DFT results

Nb3Ti2Mo4 in P-3m1, on the lattice of Nb3W2Mo4 / r2SCAN / resistivity from phonons at 300 K (in the basal plane) 37.34 μΩ cm / resistivity from phonons at 300 K (along c) 38.14 μΩ cm / electron-phonon coupling constant λ 0.902 / electrons' mean free path at 300 K 2.683 nm
tetragonal Pd5CdSe in P4/mmm, using the Pd5InSe cell parameters / PBEsol / resistivity from phonons at 300 K (in the basal plane) 24.73 μΩ cm / resistivity from phonons at 300 K (along c) 17.75 μΩ cm / electron-phonon coupling constant λ 0.228 / electrons' mean free path at 300 K 15.03 nm
rhombohedral Ba2CuAu in R3m / r2SCAN / resistivity from phonons at 300 K (in the basal plane) 35.41 μΩ cm / resistivity from phonons at 300 K (along c) 32.03 μΩ cm / electron-phonon coupling constant λ 0.154 / electrons' mean free path at 300 K 11.54 nm
rhombohedral BaRhAg2 in R3m / r2SCAN / resistivity from phonons at 300 K (in the basal plane) 8.802 μΩ cm / resistivity from phonons at 300 K (along c) 55.77 μΩ cm / electron-phonon coupling constant λ 0.194 / electrons' mean free path at 300 K 14.09 nm
LaPdGaAl in R3m / r2SCAN / resistivity from phonons at 300 K (in the basal plane) 24.98 μΩ cm / resistivity from phonons at 300 K (along c) 83.77 μΩ cm / electron-phonon coupling constant λ 0.463 / electrons' mean free path at 300 K 5.740 nm
hexagonal Nb4TiCN4 in P-6m2 / r2SCAN / resistivity from phonons at 300 K (in the basal plane) 23.75 μΩ cm / resistivity from phonons at 300 K (along c) 499.7 μΩ cm / electron-phonon coupling constant λ 0.483 / electrons' mean free path at 300 K 5.877 nm
Ag2CuSn in P4/mmm, on the lattice of Pd2CuSn / PBEsol / resistivity from phonons at 300 K (in the basal plane) 4.918 μΩ cm / resistivity from phonons at 300 K (along c) 5.045 μΩ cm / electron-phonon coupling constant λ 0.268 / electrons' mean free path at 300 K 17.91 nm
tetragonal ordered Sr0.5Ca0.5Ag in P4/mmm / r2SCAN / resistivity from phonons at 300 K (in the basal plane) 14.57 μΩ cm / resistivity from phonons at 300 K (along c) 15.00 μΩ cm / electron-phonon coupling constant λ 0.408 / electrons' mean free path at 300 K 8.655 nm
hexagonal RbAg5 in P6/mmm / r2SCAN / resistivity from phonons at 300 K (in the basal plane) 13.13 μΩ cm / resistivity from phonons at 300 K (along c) 6.066 μΩ cm / electron-phonon coupling constant λ 0.249 / electrons' mean free path at 300 K 18.79 nm
tetragonal Hf2Ta2C3 in I4/mmm / r2SCAN / resistivity from phonons at 300 K (in the basal plane) 61.52 μΩ cm / resistivity from phonons at 300 K (along c) 46.24 μΩ cm / electron-phonon coupling constant λ 0.934 / electrons' mean free path at 300 K 2.955 nm
hexagonal ZnCu6Si in P-6m2 / r2SCAN / resistivity from phonons at 300 K (in the basal plane) 8.268 μΩ cm / resistivity from phonons at 300 K (along c) 4.964 μΩ cm / electron-phonon coupling constant λ 0.288 / electrons' mean free path at 300 K 14.88 nm
hexagonal Ni6Ge2Si in P-62m, -1% biaxial strain parallel to (0001) / PBEsol / resistivity from phonons at 300 K (in the basal plane) 21.99 μΩ cm / resistivity from phonons at 300 K (along c) 14.87 μΩ cm / electron-phonon coupling constant λ 0.258 / electrons' mean free path at 300 K 8.842 nm
hexagonal ScNiMg in P-62m / r2SCAN / resistivity from phonons at 300 K (in the basal plane) 113.1 μΩ cm / resistivity from phonons at 300 K (along c) 48.17 μΩ cm / electron-phonon coupling constant λ 0.644 / electrons' mean free path at 300 K 2.396 nm
Sr2CuAg in P4/mmm / r2SCAN / resistivity from phonons at 300 K (in the basal plane) 17.47 μΩ cm / resistivity from phonons at 300 K (along c) 16.68 μΩ cm / electron-phonon coupling constant λ 0.438 / electrons' mean free path at 300 K 7.181 nm
TaGe2 in I4/mmm, on the lattice of MoGe2 / r2SCAN / resistivity from phonons at 300 K (in the basal plane) 7.354 μΩ cm / resistivity from phonons at 300 K (along c) 10.36 μΩ cm / electron-phonon coupling constant λ 0.242 / electrons' mean free path at 300 K 16.91 nm; vs expt.: unstrained TaGe2 (P6222): resistivity 70.5 μΩ cm (298 K)
MgLaCuGa2 in I-4m2 / r2SCAN / resistivity from phonons at 300 K (in the basal plane) 22.25 μΩ cm / resistivity from phonons at 300 K (along c) 17.96 μΩ cm / electron-phonon coupling constant λ 0.416 / electrons' mean free path at 300 K 7.875 nm
LaAgAl6 in P4/mmm, on the lattice of SrAgAl6 / PBEsol / resistivity from phonons at 300 K (in the basal plane) 30.68 μΩ cm / resistivity from phonons at 300 K (along c) 53.25 μΩ cm / electron-phonon coupling constant λ 0.426 / electrons' mean free path at 300 K 7.048 nm
tetragonal InMg5 in P4/mmm / r2SCAN / resistivity from phonons at 300 K (in the basal plane) 5.166 μΩ cm / resistivity from phonons at 300 K (along c) 6.327 μΩ cm / electron-phonon coupling constant λ 0.336 / electrons' mean free path at 300 K 17.90 nm
CaCuGeSi2 in I4mm / r2SCAN / resistivity from phonons at 300 K (in the basal plane) 15.09 μΩ cm / resistivity from phonons at 300 K (along c) 64.93 μΩ cm / electron-phonon coupling constant λ 0.518 / electrons' mean free path at 300 K 9.818 nm
tetragonal BaLaIr2Ge2 in P4mm / r2SCAN / resistivity from phonons at 300 K (in the basal plane) 102.8 μΩ cm / resistivity from phonons at 300 K (along c) 142.0 μΩ cm / electron-phonon coupling constant λ 0.408 / electrons' mean free path at 300 K 3.849 nm
NbPt2Ni in I-4m2 / r2SCAN / resistivity from phonons at 300 K (in the basal plane) 17.61 μΩ cm / resistivity from phonons at 300 K (along c) 18.56 μΩ cm / electron-phonon coupling constant λ 0.324 / electrons' mean free path at 300 K 8.422 nm
1T-SiTe2 in P-3m1 / PBEsol / resistivity from phonons at 300 K (in the basal plane) 46.34 μΩ cm / resistivity from phonons at 300 K (along c) 308.3 μΩ cm / electron-phonon coupling constant λ 0.905 / electrons' mean free path at 300 K 3.365 nm
tetragonal Ru2Ni in I4/mmm, using the Ru2Pt cell parameters / r2SCAN / resistivity from phonons at 300 K (in the basal plane) 12.95 μΩ cm / resistivity from phonons at 300 K (along c) 20.89 μΩ cm / electron-phonon coupling constant λ 0.519 / electrons' mean free path at 300 K 4.203 nm
hexagonal Ti4AsInN2 in P-6m2, using the Ti4AuInN2 cell parameters / r2SCAN / resistivity from phonons at 300 K (in the basal plane) 79.98 μΩ cm / resistivity from phonons at 300 K (along c) 62.73 μΩ cm / electron-phonon coupling constant λ 0.502 / electrons' mean free path at 300 K 3.617 nm
hexagonal Pd2Si in P-62m / r2SCAN / resistivity from phonons at 300 K (in the basal plane) 24.50 μΩ cm / resistivity from phonons at 300 K (along c) 17.92 μΩ cm / electron-phonon coupling constant λ 0.357 / electrons' mean free path at 300 K 9.107 nm; vs expt.: resistivity 18.91 μΩ cm (single crystal, in the basal plane, 293 K), resistivity 13.7 μΩ cm (Fe2P type, single crystal, along c, 298 K)
hexagonal TiMo2GaC2 in P6_3/mmc / r2SCAN / resistivity from phonons at 300 K (in the basal plane) 42.19 μΩ cm / resistivity from phonons at 300 K (along c) 131.3 μΩ cm / electron-phonon coupling constant λ 0.536 / electrons' mean free path at 300 K 3.300 nm
tetragonal Ti2ZrNi in P4/mmm / r2SCAN / resistivity from phonons at 300 K (in the basal plane) 60.30 μΩ cm / resistivity from phonons at 300 K (along c) 81.03 μΩ cm / electron-phonon coupling constant λ 0.884 / electrons' mean free path at 300 K 2.145 nm
Ta in Im-3m, -1.2% uniaxial strain along [111] / r2SCAN / resistivity from phonons at 300 K (in the basal plane) 14.37 μΩ cm / resistivity from phonons at 300 K (along c) 14.29 μΩ cm / electron-phonon coupling constant λ 1.026 / electrons' mean free path at 300 K 3.350 nm; vs expt.: unstrained Ta (Im-3m): resistivity 13 μΩ cm (293 K), electron–phonon coupling constant 0.65; unstrained Ta (bcc, Im-3m): resistivity 13.1 μΩ cm (300 K)
WMo in P42/mmc / PBEsol / resistivity from phonons at 300 K (in the basal plane) 17.77 μΩ cm / resistivity from phonons at 300 K (along c) 17.78 μΩ cm / electron-phonon coupling constant λ 0.351 / electrons' mean free path at 300 K 7.602 nm
hexagonal MgZn5 in P-6m2 / PBEsol / resistivity from phonons at 300 K (in the basal plane) 8.186 μΩ cm / resistivity from phonons at 300 K (along c) 8.187 μΩ cm / electron-phonon coupling constant λ 0.432 / electrons' mean free path at 300 K 13.53 nm; vs expt.: MgZn5 (phase not stated): resistivity 23.697 μΩ cm (polycrystal, 313 K, electrical conductivity, deformed sample)
tetragonal Nb3B2 in P4/mbm, using the V3B2 cell parameters / r2SCAN / resistivity from phonons at 300 K (in the basal plane) 6.357 μΩ cm / resistivity from phonons at 300 K (along c) 3.900 μΩ cm / electron-phonon coupling constant λ 0.218 / electrons' mean free path at 300 K 21.89 nm
tetragonal Ir5Rh in P4/mmm / PBEsol / resistivity from phonons at 300 K (in the basal plane) 4.939 μΩ cm / resistivity from phonons at 300 K (along c) 5.596 μΩ cm / electron-phonon coupling constant λ 0.391 / electrons' mean free path at 300 K 8.414 nm